Calculated properties

an O vacancy near the interface of amorphous La2O3 on amorphous HfO2, 2.3 Å into the amorphous La2O3 from interface 1, at a site bonded to 4 La by HSE06 (remark: one site in one model; the glass itself may hold the carrier; includes a wider rearrangement of the stack; a lower structure may be missing; this method missed its lab check) -> defect level (+2/0) above EV of a-La2O3 3.79 eV, CTL (+2/0) depth below the a-La2O3 CBM 0.93 eV, defect level (+2/0) above EV of a-HfO2 4.48 eV, CTL (+2/0) depth below the a-HfO2 CBM 1.07 eV
O-vacancy complex with 2 N in place of 2 neighboring O, near the interface between amorphous La2O3 and the amorphous SiO2 beneath it, z = 1.8 Å into amorphous La2O3, with z = 0 at interface 1 by HISS (remark: one site in one model; a metastable level in HSE06; involves a charge at which two N have bonded as N2 or its anion; the defect moves or rebonds away from this site; includes a wider rearrangement of the stack; the same calculation in HSE06 missed its lab check) -> defect level (+1/0) above EV of a-La2O3 3.15 eV